* zinc-blende CdTe in F-43m, interstitial Ru: HSE06 (remark: a lower state may be missing; this method missed its lab check) lowest stable charge 0.00 e
* monoclinic ZrO₂ in P2₁/c, Ni_Zr, spin-polarized, total moment 2 μB at charge state 0 and 1 μB at charge state -1: r²SCAN + one-dimensional multiphonon theory with HSE06 coupling (remark: the same atoms are lower as another defect; the spin is unsure; the host also self-traps holes; from an extrapolated curve; near or past the s-wave limit, so it only shows fast capture; such values missed their lab check badly, and real capture can be far faster) direct multiphonon capture cross-section at 300 K (hole capture at charge -1) 1.8e-14 cm²
* initially bare (010) surface of α-MoO₃ after O → 2 Cl exchange at 1.5 O sites per nm², reaction O(surface) + Cl2(g) → 2 Cl(surface) + 1/2 O2(g), A = 1.29 nm² per surface cell: HSE06//r²SCAN+rVV10 (remark: not checked against measurements; a rebuilt layer, which a real surface needn't reach; the slab may be too thin) mean reaction energy (from zero up to this coverage) 1.31 eV
* alpha-Al₂O₃ in R3̄c, Oᵢ–Si_Al center, charge -1, C1 symmetry, atom: the defect's O, with 4 Al and 3 O as neighbours: r²SCAN single-atom (Einstein) wavenumber (stiffest axis, with all other atoms held) 747 cm-1, single-atom (Einstein) wavenumber (middle axis, with all other atoms held) 588 cm-1, single-atom (Einstein) wavenumber (softest axis, with all other atoms held) 561 cm-1
* the gas-phase abstraction Ir(cod)Cp + H → Ir(cyclo[CH2CH2CHCHCH2CHCHCH])Cp + H2, cod: 1,5-cyclooctadiene: ωB97M-V//ωB97X-D3(BJ) Eckart tunneling factor at the highest transition state (100 °C) 3, Eckart tunneling factor at the highest transition state (200 °C) 2, Eckart tunneling factor at the highest transition state (300 °C) 1.6, Eckart tunneling factor at the highest transition state (400 °C) 1.4
* the gas-phase protolysis Ti(OH)2Cl2 + H2O → Ti(OH)3Cl + HCl: ωB97X-D3(BJ) Ti-Cl distance (reacting bond in the first reactant) 2.20 Å, Ti-Cl Mayer bond order (reacting bond in the first reactant) 1.07, Hirshfeld charge on the Ti in the first reactant 0.57 e, H-O distance (reacting bond in the second reactant) 0.96 Å, H-O Mayer bond order (reacting bond in the second reactant) 1.00
* amorphous ternary oxide containing indium and gallium in a mole ratio of 2 to 1, O atom (neighbours In at 2.00 Å (which has 5 O), In at 2.09 Å (5 O), In at 2.13 Å (6 O)), no defects, quench #7, broadening = 1 eV, energy calibrated to expt. ZnO peak: r²SCAN with a full core hole (remark: such values missed their lab check; a learned potential made the glass) onset of the O K-edge absorption (where the cross-section reaches 0.25 Mb) 531.44 eV, centroid of the O K-edge absorption (over 528 to 548 eV) 538.47 eV, peak energy of the O K-edge absorption (1st of 2 peaks) 533.3 eV, peak energy of the O K-edge absorption (2nd of 2 peaks) 537.9 eV
* W-on-Hf substitution near the interface between an amorphous HfO₂ overlayer and a WSe₂ monolayer, 5.9 Å into the amorphous HfO2 from interface 1, at a site bonded to 7 O, Fermi level at the VBM of monolayer WSe2, against bcc W and hcp Hf: HISS (remark: one site in one model; not converged with the cell's size; a hybrid's energy for a metal is a doubtful reference; not checked against measurements) formation energy (charge -1) 8.77 eV
* anatase TiO₂, N_O–Mg_Ti center, charge 0, spin 1/2, about Cs symmetry, nucleus: N with 1 O at 1.36 Å and 2 Ti at 1.95 to 2.02 Å, part of the defect and with the most spin: r²SCAN on HSE06 geometries (remark: in a test radical the isotropic part was over 25% off the all-electron value) isotropic ¹⁴N hyperfine coupling a 44.8 MHz, axial ¹⁴N hyperfine coupling b (A∥ = a + 2b) 35.8 MHz
* amorphous In-Ga-Zn oxide (In:Ga:Zn = 3:2:1), In atom (with a share of the trapped electrons; neighbours O at 2.10, 2.20 and 2.21 Å; nearest metal Ga at 2.74 Å; 2.1 Å from the defect) at an O vacancy holding one H (charge -1; as H on metal; the missing O was bonded to 2 In and 2 Ga; nearest metals Ga at 1.6 Å, In at 2.1 Å, Ga at 2.2 Å, In at 2.8 Å and Zn at 3.4 Å): LAK ΔSCF on r²SCAN geometries (remark: not checked against measurements; a learned potential made the glass; it may ionize in a larger cell; metals trap two of the electrons, and in HSE06 such forms are almost never as stable as charge +1; without the cell's charged background, about 0.2 eV higher per unit of positive charge) core-level In 3d binding-energy shift (relative to its element's mean in the defect-free film) -0.37 eV
* clean InAs(110), neutral Mg atom on In's site, 1.57 nm² cell: HSE06-D3(BJ)//r²SCAN+rVV10 (remark: r2SCAN+rVV10 missed its lab check; its electronic state is in doubt) segregation energy from the sixth atomic layer to the top atomic layer (negative if favourable) -0.16 eV, segregation energy from the sixth atomic layer to the second atomic layer (negative if favourable) 0.04 eV, segregation energy from the sixth atomic layer to the third atomic layer (negative if favourable) 0.00 eV, segregation energy from the sixth atomic layer to the fourth atomic layer (negative if favourable) -0.01 eV
* AlN(0001) with 3/4 ML of F (1 ML = one per top-layer Al atom), Si atom (in ClH2Si; bonded to 2 H and Cl, and to F of the surface) of reacted SiH2Cl2 (split into ClH2Si (on Al and F) and Cl (on Al)), areal coverage of 1.00 per square nanometer: HSE06 ΔSCF on r²SCAN+rVV10 geometries (remark: not checked against measurements; the slab has an unscreened polarization field; other products may be lower) core-level Si 2p3/2 binding-energy shift (relative to Si bonded to 2 H and 2 Cl in gaseous SiH2Cl2) 1.03 eV
* BN in F-43m, cubic, copper on the boron site, spin magnetic moments of 1 and 0 μB in charge states -1 and -2, respectively: DD-r²SCAN (remark: such values missed their lab check) relaxation energy (charge -1, from the geometry of charge -2) 0.45 eV, Huang Rhys factor (charge -1, from the geometry of charge -2) 3.6, effective phonon energy (charge -1, along the -1/-2 configuration coordinate) 112 meV, relaxation energy (charge -2, from the geometry of charge -1) 0.45 eV, Huang Rhys factor (charge -2, from the geometry of charge -1) 3.6, effective phonon energy (charge -2, along the -1/-2 configuration coordinate) 112 meV
* Rh in Fm-3m, randomly placed Mo atoms on Rh sites, 2.9 per 100 lattice sites, atoms at rest, averaged over directions: LDA + Kubo-Greenwood on PBEsol geometries residual resistivity 6.1 μΩ cm, residual resistivity per defect concentration 2.1 μΩ cm per % of sites
* cyclo[CH₂CH₂CH₂CH₂CH₂CH₂CH₂CH]/η2-CuAl(001), Al/Cu termination, axes b < c < a: r²SCAN+rVV10//rev-vdW-DF2 (remark: the same calculation in rev-vdW-DF2 missed its lab check) formation energy (against CH4(g) and H2(g)) 5.88 eV
* bare Ir(111), Cl atom (in Cl4W; bonded to W, and to Ir of the surface; one of 3 alike) of the adsorbed product of the step WCl5 → WCl4* + Cl*, coverage 0.98 per nm²: RPBE ΔSCF on r²SCAN+rVV10 geometries (remark: not checked against measurements; the product may have lower forms) core-level Cl 2p3/2 binding-energy shift (relative to Cl bonded to H in gaseous HCl, after adding the adsorbate-free surface's work function) -3.36 eV